GGA-PBEsol predicts that Pb₄Mg₄S₇Se [Cm] (ε_biax = +1% in the (100) plane, all other strains zero) has a hole mass (harmonic mean over directions) of 0.401 m_e, an energy relative to the unstrained cell of 1.308 meV/atom and a mean in-plane stress, positive in tension of 0.823 GPa.

GGA-PBE predicts that Pb₅STe₄ [I4/mmm] has a hole mass (harmonic mean over directions) of 0.142 m_e, a shear modulus (Hill average) of 23.38 GPa, a Young's modulus (Hill average) of 58.55 GPa, an elastic constant C11 of 70.21 GPa and an elastic constant C12 of 40.53 GPa.